Relaxed structures from a DFT study of Ca on Ga's site next to a vacancy of O in Ga2O3 (C2/m)

They can include metastable forms and reference structures, such as a clean host or a free molecule. Learned potentials proposed many of the starting structures, and made any amorphous part.

A periodic cell (CaGa67O101, net moment 1 μB), relaxed in HSE06:
169
Lattice="-3.3507 -4.5598 -11.2842 -1.3888 -12.1593 5.641 -10.8679 6.0797 -5.6454" pbc="T T T"
Ga -13.512 1.522 -15.262
O -13.053 -4.564 -13.496
O -13.057 -1.515 -13.494
O -13.036 1.537 -13.488
Ga -10.18 -3.037 -12.955
Ga -10.176 0.015 -12.95
O -9.184 -4.555 -12.677
O -9.203 -1.514 -12.658
Ga -13.406 -6.084 -12.345
Ga -13.406 -3.039 -12.344
Ga -13.398 0.005 -12.337
O -11.502 -6.093 -11.66
O -5.382 -4.559 -11.651
O -11.526 -3.036 -11.661
O -11.52 0.008 -11.649
O -13.559 -7.605 -10.942
O -7.43 -6.077 -10.943
O -13.561 -4.57 -10.929
O -7.444 -3.049 -10.92
O -13.569 -1.518 -10.929
Ga -11.677 -10.664 -10.273
Ga -11.653 -7.603 -10.298
Ga -11.682 -4.543 -10.274
Ga -5.545 -6.077 -10.226
Ga -5.537 -3.033 -10.246
Ga -11.69 -1.522 -10.239
Ga -11.689 1.504 -10.223
O -9.792 -4.54 -9.971
O -3.626 -6.075 -9.922
O -9.784 -1.519 -9.92
O -9.792 1.502 -9.912
O -9.761 -7.603 -9.754
Ga -8.766 -9.172 -9.651
Ga -8.768 -6.033 -9.654
Ga -8.792 -3.036 -9.625
Ga -8.784 -0.007 -9.629
O -12.025 -12.159 -9.085
O -12.036 -9.109 -9.126
O -5.881 -7.593 -9.063
O -12.039 -6.098 -9.126
O -5.852 -4.545 -9.096
O -12.029 -3.049 -9.085
O -5.888 -1.52 -9.085
O -12.043 -0.008 -9.077
O -11.98 3.051 -9.082
O -8.235 -9.34 -7.943
O -8.234 -5.864 -7.947
O -8.354 -2.995 -7.851
O -8.334 0.01 -7.853
O -8.356 -12.208 -7.844
Ga -11.704 -9.122 -7.356
Ga -11.703 -6.085 -7.355
Ga -5.437 -13.676 -7.299
Ga -5.438 -10.64 -7.306
Ga -5.419 -7.595 -7.276
Ga -5.443 -4.557 -7.314
Ga -11.567 -3.063 -7.309
Ga -5.449 -1.517 -7.311
Ga -11.573 -0.012 -7.305
Ga -11.56 3.034 -7.295
O -4.441 -12.162 -7.021
O -10.619 -10.576 -7.036
O -4.435 -9.128 -7.023
O -4.429 -6.062 -7.028
O -10.618 -4.629 -7.038
O -4.453 -3.031 -7.021
O -10.593 -1.535 -7.019
O -10.585 1.508 -7.015
O -10.571 4.558 -7.041
Ga -8.675 -13.701 -6.677
Ga -8.654 -10.681 -6.687
Ca -8.776 -7.601 -6.741
Ga -8.655 -4.523 -6.692
Ga -2.569 -3.034 -6.675
Ga -8.677 -1.501 -6.687
Ga -8.673 1.521 -6.691
O -6.772 -13.693 -6.001
O -6.747 -10.685 -5.993
O -12.925 -9.104 -5.995
O -12.924 -6.095 -5.994
O -6.75 -4.518 -6
O -6.779 -1.504 -6.009
O -6.782 1.524 -6.01
O -6.664 -7.601 -5.917
O -8.835 -12.194 -5.285
O -2.696 -4.545 -5.275
O -8.833 -3.01 -5.292
O -2.701 -1.517 -5.271
O -8.835 0.007 -5.284
O -8.83 3.042 -5.284
O -8.809 -9.296 -5.215
O -8.808 -5.905 -5.215
Ga -6.925 -12.159 -4.597
Ga -6.931 -9.125 -4.596
Ga -13.055 -7.6 -4.595
Ga -6.933 -6.08 -4.598
Ga -6.932 -3.04 -4.609
Ga -6.943 0 -4.604
Ga -6.945 3.034 -4.599
O -11.069 -7.599 -4.479
O -5.009 -15.195 -4.271
O -5.007 -12.172 -4.26
O -11.176 -4.542 -4.268
O -5.021 -3.029 -4.264
O -11.155 -1.519 -4.277
O -5.033 0.004 -4.272
O -11.153 1.525 -4.275
O -5.012 -9.135 -4.24
O -5.016 -6.072 -4.25
Ga -4.016 -13.684 -3.979
Ga -4.028 -10.65 -3.971
Ga -10.164 -9.154 -3.985
Ga -4.043 -7.602 -3.982
Ga -10.162 -6.048 -3.983
Ga -4.042 -4.553 -3.977
Ga -10.165 -3.034 -3.991
Ga -4.044 -1.511 -3.978
Ga -10.175 0.002 -3.983
Ga -10.166 3.042 -3.982
O -7.244 -10.656 -3.425
O -7.305 -7.602 -3.427
O -7.239 -4.541 -3.43
O -7.276 -1.522 -3.447
O -7.29 1.517 -3.444
O -3.563 -13.68 -2.197
O -3.559 -10.657 -2.192
O -9.747 -9.117 -2.209
O -3.574 -7.604 -2.205
O -9.739 -6.083 -2.207
O -3.57 -4.549 -2.208
O -9.705 -3.043 -2.217
O -3.572 -1.52 -2.21
O -3.581 1.509 -2.205
Ga -6.819 -10.638 -1.655
Ga -6.815 -7.601 -1.667
Ga -6.796 -4.557 -1.668
Ga -6.813 -1.518 -1.68
O -5.84 -12.165 -1.362
O -5.827 -9.12 -1.362
O -5.822 -6.083 -1.379
O -11.965 -4.556 -1.377
O -5.834 -3.031 -1.317
Ga -3.912 -6.08 -1.055
Ga -10.057 -4.556 -1.056
Ga -3.954 -12.165 -1.03
Ga -3.918 -9.119 -1.047
Ga -10.056 -7.602 -1.05
Ga -3.91 -3.037 -1.048
Ga -3.92 -0.004 -1.048
O -2.037 -9.128 -0.359
O -8.17 -7.607 -0.379
O -2.039 -6.082 -0.363
O -8.149 -4.556 -0.376
O -2.029 -3.035 -0.353
O -4.08 -4.556 0.343
O -4.087 -10.648 0.374
O -4.086 -7.603 0.368
O -10.212 -6.078 0.356
Ga -2.199 -7.597 1.046
Ga -2.208 -10.622 1.067
Ga -2.201 -4.555 1.062
O -6.437 -6.107 1.318
O -6.426 -9.126 1.365
Ga -5.437 -10.638 1.667
Ga -5.433 -7.609 1.663
O -2.5 -12.17 2.202
O -2.554 -9.111 2.213
O -2.507 -6.086 2.197
Ga -2.08 -12.158 3.988
